{"formula": "monoclinic Al7 As3 In1 P5", "sg": "#8", "case": "neutral Al vacancy (site 7 of 7), pure-element reservoirs, 32-atom supercell", "xc": "PBEsol", "remark": "doubtful: the cell, or its vacuum, may be too small for this result", "defect formation energy [eV]": 3.6}
{"formula": "tetragonal Hf2 Ni4 Sb4 Zr1", "sg": "#121", "case": "neutral Ni vacancy, pure-element reservoirs, 33-atom supercell", "xc": "BEEF-vdW", "remark": "doubtful: it includes the strain energy of another functional's geometry", "defect formation energy [eV]": 1.3}
{"formula": "cubic Au3 Hf1 Na1 Te4", "sg": "#215", "case": "neutral Hf vacancy, pure-element reservoirs, 36-atom supercell", "xc": "SevenNet-0 (machine-learned potential)", "defect formation energy [eV]": 2.3}
{"formula": "orthorhombic Ge2 Mo1 Si2 W1", "sg": "#38", "case": "neutral Ge-on-Si antisite (next to 3 Ge, 3 Mo, 2 Si and 2 W), pure-element reservoirs, 36-atom supercell", "xc": "HSE06", "remark": "doubtful: it includes the strain energy of another functional's geometry", "defect formation energy [eV]": 0.5}
{"formula": "tetragonal Pt2 Ru1", "sg": "#139", "case": "neutral Ru-on-Pt antisite, Ru-rich limit, 27-atom supercell", "xc": "r2SCAN+SOC", "defect formation energy [eV]": -0.1}
{"formula": "tetragonal Al6 Cu2 Ir1 Ru3", "sg": "#123", "case": "neutral O at an interstitial site, pure-element reservoirs, 48-atom supercell", "xc": "BEEF-vdW", "remark": "doubtful: it includes the strain energy of another functional's geometry", "defect formation energy [eV]": -1.8}
{"formula": "Zn4S3Se", "sg": "Cm", "case": "neutral S vacancy (site 1 of 6), 32-atom cell, from the pure elements", "xc": "r2SCAN+D3(BJ)-ATM", "remark": "doubtful: it includes the strain energy of another functional's geometry", "defect formation energy [eV]": 4.4}
{"formula": "rhombohedral Al4 As1 In1 Sb4", "sg": "#160", "case": "neutral Sb vacancy (site 2 of 4), pure-element reservoirs, 70-atom supercell", "xc": "optB88-vdW", "remark": "doubtful: it includes the strain energy of another functional's geometry", "defect formation energy [eV]": 2.1}
{"formula": "cubic Ag1 Mg2 Y1", "sg": "#216", "case": "neutral C at an interstitial site, pure-element reservoirs, 32-atom supercell", "xc": "LDA", "remark": "doubtful: it includes the strain energy of another functional's geometry", "defect formation energy [eV]": 1.4}
{"formula": "rhombohedral As1 Te2 Tl1", "sg": "#160", "case": "neutral Te-on-Tl antisite, pure-element reservoirs, 28-atom supercell", "xc": "r2SCAN+SOC", "remark": "doubtful: it includes the strain energy of another functional's geometry", "defect formation energy [eV]": 1.0}
{"formula": "trigonal Cs1 Sb2 Tl1 Zn2", "sg": "#164", "case": "neutral Zn-on-Sb antisite, pure-element reservoirs, 24-atom supercell", "xc": "r²SCAN", "defect formation energy [eV]": 2.1}
{"formula": "tetragonal Ca4 Pd3 Rh1", "sg": "#123", "case": "neutral Rh-on-Ca antisite, pure-element reservoirs, 32-atom supercell", "xc": "r²SCAN", "defect formation energy [eV]": 2.0}
{"formula": "trigonal Ga1 In5 Se2 Te4", "sg": "#156", "case": "neutral Te vacancy (site 4 of 4), pure-element reservoirs, 36-atom supercell", "xc": "SOGGA", "remark": "doubtful: it includes the strain energy of another functional's geometry", "defect formation energy [eV]": 1.5}
{"formula": "S1 Se1 Sn1", "case": "neutral S-on-Se antisite in a sheet, pure-element reservoirs, 24-atom supercell", "xc": "HSE06", "defect formation energy [eV]": -0.1}
{"formula": "trigonal C2 Ga2 Mo3 V1", "sg": "#156", "case": "neutral Mo-on-vanadium antisite, pure-element reservoirs, 32-atom supercell", "xc": "r2SCAN+D3(BJ)+SOC", "defect formation energy [eV]": 1.0}
{"formula": "Zn8SeTe7", "sg": "Cm", "case": "neutral Zn vacancy (site 4 of 6), 32-atom cell, from the pure elements", "xc": "rev-vdW-DF2", "remark": "doubtful: it includes the strain energy of another functional's geometry", "defect formation energy [eV]": 1.9}
{"formula": "tetragonal Cd1 Hg1 Se2", "sg": "#122", "case": "neutral Hg vacancy, pure-element reservoirs, 32-atom supercell", "xc": "SevenNet-0+D3(BJ) (machine-learned potential)", "defect formation energy [eV]": 1.3}
{"formula": "PtNi6AgAl8", "sg": "Cmmm", "case": "neutral Ni-on-Al antisite (8-fold site), 32-atom cell, from the pure elements", "xc": "HSE06", "remark": "doubtful: it includes the strain energy of another functional's geometry", "defect formation energy [eV]": 1.5}
{"formula": "orthorhombic Al3 As1 In3 P5", "sg": "#25", "case": "neutral P vacancy (site 3 of 5), pure-element reservoirs, 24-atom supercell", "xc": "PBEsol", "defect formation energy [eV]": 3.8}
{"formula": "tetragonal Fe3 Ni5 Pt4", "sg": "#115", "case": "neutral Pt vacancy (next to 4 Fe and 8 Ni), pure-element reservoirs, 48-atom supercell", "xc": "r²SCAN", "defect formation energy [eV]": 2.4}
{"formula": "Al5BN3As3", "sg": "P3m1", "case": "neutral B-on-Al antisite (site 1 of 5), 48-atom cell, from the pure elements", "xc": "MACE-MPA-0 (machine-learned potential)", "defect formation energy [eV]": 3.5}
{"formula": "monoclinic Ag3 Au1 S2", "sg": "#15", "case": "neutral Au-on-Ag antisite (6-fold site), pure-element reservoirs, 24-atom supercell", "xc": "r²SCAN", "defect formation energy [eV]": 0.3}
{"formula": "trigonal Ga3 In3 Se5 Te1", "sg": "#156", "case": "neutral In-on-Ga antisite (site 2 of 3), pure-element reservoirs, 48-atom supercell", "xc": "r2SCAN+D4", "remark": "doubtful: it includes the strain energy of another functional's geometry", "defect formation energy [eV]": 0.0}
{"formula": "cubic Ir7 V1", "sg": "#225", "case": "neutral vanadium-on-Ir antisite (next to 10 Ir and 2 V), Ir-rich limit, 32-atom supercell", "xc": "r²SCAN", "defect formation energy [eV]": 1.1}
{"formula": "PdBiSe", "sg": "P3m1", "case": "neutral Se vacancy, 27-atom cell, from the pure elements", "xc": "PBEsol", "defect formation energy [eV]": 1.6}
{"formula": "trigonal C2 Hf1 Sc3 Sn2", "sg": "#156", "case": "neutral Sc-on-Hf antisite, pure-element reservoirs, 32-atom supercell", "xc": "r²SCAN", "defect formation energy [eV]": 0.1}
{"formula": "trigonal Hf2 S1 Se7 Zr2", "sg": "#156", "case": "neutral Hf self-interstitial, pure-element reservoirs, 48-atom supercell", "xc": "r2SCAN+D3(BJ)", "defect formation energy [eV]": -0.8}
{"formula": "tetragonal Sc1 Si1 Zr1", "sg": "#129", "case": "neutral Sc-on-Zr antisite, pure-element reservoirs, 24-atom supercell", "xc": "PBEsol", "defect formation energy [eV]": 0.1}
{"formula": "Ca2MnWO6", "sg": "P21/c", "case": "neutral O interstitial, 40-atom cell, from the pure elements", "xc": "HSE06", "remark": "not the ground state; doubtful: it includes the strain energy of another functional's geometry", "defect formation energy [eV]": 1.3}
{"formula": "cubic Cu1 Mg1 Ni1 Y1", "sg": "#216", "case": "neutral Cu vacancy, pure-element reservoirs, 32-atom supercell", "xc": "PET-OMat-S (machine-learned potential)", "defect formation energy [eV]": 0.2}
{"formula": "tetragonal Al4 Au3 Ca2 Mg1", "sg": "#115", "case": "neutral H at an interstitial site, pure-element reservoirs, 30-atom supercell", "xc": "r2SCAN+D3(BJ)", "defect formation energy [eV]": -0.3}
{"formula": "triclinic Cu1 S2 Sb1", "sg": "#2", "case": "neutral Sb vacancy, pure-element reservoirs, 32-atom supercell", "xc": "PBEsol", "defect formation energy [eV]": 1.5}